Task: estimate the TASK result for Ge2SSe (space group Pmn21).
Answer: hole mass (harmonic mean over directions) 0.300 m_e

Q: What does PBE+D3(BJ) give for anti-Ruddlesden-Popper Ca₄Sb₂O (space group I4/mmm, #139) ((001) in-plane biaxial strain of +1.6%)?
A: The hole mass (harmonic mean over directions) is 0.303 m_e, the energy relative to the unstrained cell is 4.628 meV/atom and the mean in-plane stress, positive in tension is 1.779 GPa.

Task: estimate the PBE+D3(BJ) result for cubic BAs (space group F-43m) (at 3 GPa).
Answer: hole mass (harmonic mean over directions) 0.236 m_e

Q: What does PBE give for a two-dimensional structure of In₂Ga₂SSe₃ (in-plane ε_xx = ε_yy = +0.75%) (remark: doubtful)?
A: The hole mass (harmonic mean over directions) is 2.941 m_e.